Calculated properties

Q: What does transition-state theory on optB88-vdW//r2SCAN+rVV10 give for the reaction Hf(MeCp)2Me2 → Hf(MeCp)2Me* + Me* (Hf(MeCp)2Me2 = dimethylbis(methylcyclopentadienyl)hafnium) at a full inhibitor layer of butanethiol (bound by BuSH → C4H9S* + ½ H2; 6.1 per nm²) on bare (111) face of copper (cell footprint 1.48 nm², gas pressure set to 10 Pa) (remark: not checked against measurements; a higher saddle may lie on the way; a product has no bond to the surface, and might desorb; a surface atom is drawn up, over an unknown barrier; from a constrained structure, not a true saddle; the top may be a constrained point on the way into the layer; with estimated vibrations)?
A: The decadic logarithm of the reverse reaction rate constant, k in s⁻¹, at 250 °C is 0.8.

Q: What does r2SCAN+rVV10 give for the reaction F* + Hf(MeCp)2Me(OMe) → OMe* + Hf(MeCp)2MeF (Hf(MeCp)2Me(OMe) = methoxo(methyl)bis(methylcyclopentadienyl)hafnium) on a-HfO2 (F coverage: 6.7 nm⁻²) (simulation cell cross-section 1.19 nm²) (remark: not checked against measurements; one patch of a glass that a learned potential made; the slab has a lower form)?
A: The reaction energy to the adsorbed products, relative to the separated reactants is -1.36 eV, the reaction energy including product desorption, relative to the separated reactants is -0.22 eV and the energy of desorption of the volatile product is 1.15 eV.

Q: What does transition-state theory on optB88-vdW//r2SCAN+rVV10 give for the reaction Hf(NMe2)4 → Hf(NMe2)3* + NMe2* (Hf(NMe2)4 = tetrakis(dimethylamido)hafnium) at a full inhibitor layer of phenol (bound by phenol → C6H5O* + ½ H2; 2.5 per nm²) on bare (0001) face of ruthenium (cell footprint 1.57 nm², gas pressure set to 10 Pa) (remark: not checked against measurements; from a constrained structure, not a true saddle; the inhibitors move aside, over an unknown barrier; with estimated vibrations)?
A: The log10 k_fwd (k_fwd in s⁻¹, adsorbed reactant) at 250 °C is -5.9.

Q: What does transition-state theory on r2SCAN+rVV10 give for bis(diethylamino)silane adsorbed on a full inhibitor layer of butanethiol (bound by BuSH → C4H9S* + ½ H2; 6.1 per nm²) on bare (110) face of tungsten (cell footprint 1.48 nm², gas pressure set to 10 Pa) (remark: not checked against measurements; with estimated vibrations)?
A: The log10(θ) at adsorption-desorption equilibrium for the intact molecule, 250 °C, reactions ignored is -11.2.

Q: What does rev-vdW-DF2//r2SCAN+rVV10 give for H2 adsorbed on amorphous Ta2O5 (4.7 OH/nm²) after O-H* + RuCp2 → O-Ru(C5H5)* + CpH (simulation cell cross-section 1.27 nm²) (remark: not checked against measurements; a bond of the adsorbed molecule is much longer than in the gas; one patch of a glass that a learned potential made; the reference surface relaxed to a lower form; the slab has a lower form)?
A: The adsorption energy for molecular (undissociated) adsorption, negative if favourable is -0.37 eV.

Q: What does transition-state theory on r2SCAN+rVV10 give for the reaction Mo(CO)6 → Mo(CO)5* + CO* at a full inhibitor layer of pivalic acid (bound by tBuCOOH → C5H9O2* + ½ H2; 3.9 per nm²), less one molecule per cell, on pristine (100) surface of TiN (cell footprint 1.78 nm², gas pressure set to 10 Pa) (remark: not checked against measurements; its electronic state is in doubt; with estimated vibrations)?
A: The log10 of the net rate per site in s⁻¹ at 150 °C, ignoring competing reactions is -28.3, the log10 of the net rate per site in s⁻¹ at 250 °C, ignoring competing reactions is -23.3 and the log10 of the net rate per site in s⁻¹ at 350 °C, ignoring competing reactions is -19.8.

Task: estimate the rev-vdW-DF2//r2SCAN+rVV10 result for Mo(CO)6 adsorbed on α-cristobalite SiO2(101) with 4.9 OCH3 per nm² (1.63 nm² cell) (remark: not checked against measurements; a lower, reacted state exists).
Answer: adsorption energy for molecular (undissociated) adsorption, negative if favourable -0.38 eV

Task: estimate the HSE06-D3(BJ)//r2SCAN+rVV10 result for the reaction MoCl5 → MoCl4* + Cl* at a full inhibitor layer of FC6H4NH2 (bound by FC6H4NH2 + OH* → C6H5NF* + H2O; 3.6 per nm²), less one molecule per cell, on amorphous Al2O3 with 7.2 OH per 100 Å² of surface (simulation cell cross-section 1.11 nm²) (remark: not checked against measurements; an unconfirmed saddle; one patch of a glass that a learned potential made; the slab has a lower form).
Answer: transition-state energy relative to the separated reactants -0.99 eV, activation energy Ea referenced to the adsorbed state 0.73 eV and shift of the transition-state energy by the inhibitor, inhibited less uninhibited surface, each at its best site 0.97 eV

Q: What does transition-state theory on r2SCAN+rVV10 give for the reaction Hf(NMe2)4 → C8H23HfN4* + H* (by C-H scission; Hf(NMe2)4 = tetrakis(dimethylamido)hafnium) at a full inhibitor layer of butanal (bound by butanal → C4H7O* + ½ H2; 5.4 per nm²) on bare Pt(111) (1.67 nm² cell, gas at 10 Pa) (remark: not checked against measurements; a product has no bond to the surface, and might desorb; an unconfirmed saddle; assumes that the H is carried off; the inhibitors move aside, over an unknown barrier; the reference layer relaxed to a lower form; with estimated vibrations)?
A: The log10 of the net rate per site in s⁻¹ at 150 °C, ignoring competing reactions is -16.4, the log10 of the net rate per site in s⁻¹ at 250 °C, ignoring competing reactions is -14.4 and the log10 of the net rate per site in s⁻¹ at 350 °C, ignoring competing reactions is -13.1.

Q: What does transition-state theory on r2SCAN+rVV10 give for tetrakis(dimethylamido)hafnium adsorbed on a full inhibitor layer of benzoic acid (bound by PhCOOH + NH2* → C7H5O2* + NH3; 4.3 per nm²), less one molecule per cell, on NH2/NH-terminated amorphous Si3N4 (4.3 NH2/nm², 4.3 NH/nm²) (cell footprint 1.16 nm², gas pressure set to 10 Pa) (remark: not checked against measurements; one patch of a glass that a learned potential made; the slab has a lower form; with estimated vibrations)?
A: The log10(θ) at adsorption-desorption equilibrium for the intact molecule, 250 °C, reactions ignored is -9.1.

Task: estimate the optB88-vdW//r2SCAN+rVV10 result for the reaction Ta(NtBu)(NMe2)3 → Ta(NtBu)(NMe2)2* + NMe2* (Ta(NtBu)(NMe2)3 = (tert-butylimido)tris(dimethylamido)tantalum) at a full inhibitor layer of (dimethylamino)trimethylsilane (bound by SiMe3(NMe2) → SiC5H14N* + ½ H2; 2.0 per nm²), less one molecule per cell, on bare (110) face of molybdenum (simulation cell cross-section 1.54 nm²) (remark: not checked against measurements).
Answer: transition-state energy relative to the separated reactants -1.73 eV, activation energy Ea referenced to the adsorbed state 0.75 eV, shift of the transition-state energy by the inhibitor, inhibited less uninhibited surface, each at its best site 1.71 eV and reaction energy to the adsorbed products, relative to the separated reactants -2.21 eV

Task: estimate the r2SCAN+rVV10 result for the reaction Hf(NMe2)4 → C8H23HfN4* + H* (by C-H scission; Hf(NMe2)4 = tetrakis(dimethylamido)hafnium) at a full inhibitor layer of (dimethylamino)trimethylsilane (bound by SiMe3(NMe2) → SiC5H14N* + ½ H2; 1.9 per nm²), less one molecule per cell, on bare (111) face of iridium (simulation cell cross-section 1.59 nm²).
Answer: qB(reacting Ir, TS) from Bader charge analysis 0.01 e, qB(reacting C, TS) from Bader charge analysis 0.33 e and qB(reacting H, TS) from Bader charge analysis 0.01 e